NiZrGe in Pnma, +1% uniaxial deformation along [100]
functional: DFT (PBEsol)
electronic DOS in a window of about ±0.4 eV centered on the Fermi energy: 0.477 states/eV per atom
E_strained − E_unstrained: 0.972 meV/atom
applied uniaxial stress (σ > 0 for tension): 2.088 GPa

Au6Si2O7 in C2/m, in the Ag6Si2O7 lattice
functional: r2SCAN meta-GGA
electronic DOS in a window of about ±0.4 eV centered on the Fermi energy: 0.141 states/eV per atom

In5AlP3Sb3 in Amm2
functional: r2SCAN meta-GGA
electronic DOS in a window of about ±0.4 eV centered on the Fermi energy: 0.340 states/eV per atom

TiMo2Si3C6 in P3m1
functional: TASK
remark: doubtful: the average over energy may be far from the value at the Fermi level itself, and can even change the other way
electronic DOS in a window of about ±0.4 eV centered on the Fermi energy: 0.350 states/eV per atom

VSi2C3 in Cmc21, Cmc21 configuration, 44% heteroatomic pairs
functional: r2SCAN+rVV10
electronic DOS in a window of about ±0.4 eV centered on the Fermi energy: 0.292 states/eV per atom
near-E_F spin polarization: 89.80 %
maximum site-projected spin moment: 1.025 μ_B

HfZr2Ni4Ge4 in Immm, -0.5% uniaxial strain along [100]
functional: HSE06 hybrid DFT
electronic DOS in a window of about ±0.4 eV centered on the Fermi energy: 0.298 states/eV per atom
E_strained − E_unstrained: 0.282 meV/atom
applied uniaxial stress (σ > 0 for tension): -1.220 GPa

BiPb4SbBr2 in Imma
functional: r2SCAN meta-GGA
electronic DOS in a window of about ±0.4 eV centered on the Fermi energy: 0.234 states/eV per atom
energy relative to the P2/m ordering: 83.72 meV/atom

Cu4CdSnS6 in P2/m
functional: optB86b-vdW
electronic DOS in a window of about ±0.4 eV centered on the Fermi energy: 0.437 states/eV per atom

ordered Ta0.5Nb0.5Pd3 in P21/m, at p = 2 GPa
functional: DFT (PBEsol)
electronic DOS in a window of about ±0.4 eV centered on the Fermi energy: 0.549 states/eV per atom

Al2CuIr2MnZr2 in P-4m2, P-4m2 configuration, 67% heteroatomic pairs
functional: r2SCAN meta-GGA
electronic DOS in a window of about ±0.4 eV centered on the Fermi energy: 0.329 states/eV per atom
ΔE relative to the P-4m2 ordered structure (100% unlike pairs): 59.03 meV/atom

WFeP2 in P-6m2
functional: vdW-DF3-opt2
remark: doubtful: the average over energy may be far from the value at the Fermi level itself, and can even change the other way
electronic DOS in a window of about ±0.4 eV centered on the Fermi energy: 0.606 states/eV per atom

W5Si3 in I4/mcm, at 6 GPa
functional: r2SCAN meta-GGA
electronic DOS in a window of about ±0.4 eV centered on the Fermi energy: 0.515 states/eV per atom

LiBi3O8 in C2/m
functional: mBEEF
electronic DOS in a window of about ±0.4 eV centered on the Fermi energy: 0.119 states/eV per atom

Sr4Ir4Ga2SiGe in I4mm
functional: SCAN
electronic DOS in a window of about ±0.4 eV centered on the Fermi energy: 0.449 states/eV per atom

Ag2Pd9Cr in P4/mmm, ↑↓↑↓ spin stacking of (001) planes
functional: MVS
electronic DOS in a window of about ±0.4 eV centered on the Fermi energy: 1.102 states/eV per atom
maximum site-projected spin moment: 3.528 μ_B

Sn2Rh in Fddd
functional: DFT (PBEsol)
electronic DOS in a window of about ±0.4 eV centered on the Fermi energy: 0.448 states/eV per atom

Ti5Ni6Al in Immm, on the lattice of Ti5Ru6Al
functional: HSE06 hybrid DFT
electronic DOS in a window of about ±0.4 eV centered on the Fermi energy: 0.522 states/eV per atom

Al10WTi in P312
functional: HSE06 hybrid DFT
electronic DOS in a window of about ±0.4 eV centered on the Fermi energy: 0.268 states/eV per atom
near-E_F spin polarization: -39.06 %

WAs in Cmcm, +3% biaxial strain in the (001) plane
functional: HSE06 hybrid DFT
electronic DOS in a window of about ±0.4 eV centered on the Fermi energy: 0.402 states/eV per atom
E_strained − E_unstrained: 26.41 meV/atom
half-trace of the in-plane stress tensor (compression negative): 7.953 GPa

MoTaTi4Zr2Ge4 in I4mm
functional: DFT (PBEsol)
electronic DOS in a window of about ±0.4 eV centered on the Fermi energy: 0.716 states/eV per atom
G_Hill: 62.86 GPa
aggregate Young's modulus Y (VRH): 166.6 GPa
single-crystal elastic constant C11: 282.0 GPa
single-crystal elastic constant C12: 79.33 GPa
single-crystal elastic constant C13: 99.69 GPa

SnHf4Se6Te4 in P3m1
functional: DFT-LDA
electronic DOS in a window of about ±0.4 eV centered on the Fermi energy: 0.214 states/eV per atom

In4Co3FeTi8 in P1, at p = 4 GPa
functional: DFT (PBEsol)
electronic DOS in a window of about ±0.4 eV centered on the Fermi energy: 0.891 states/eV per atom

In2Cu9Ge in P4/mmm
functional: HSE06 hybrid DFT
electronic DOS in a window of about ±0.4 eV centered on the Fermi energy: 0.256 states/eV per atom

CrRh in Amm2
functional: vdW-DF3-opt2
electronic DOS in a window of about ±0.4 eV centered on the Fermi energy: 0.954 states/eV per atom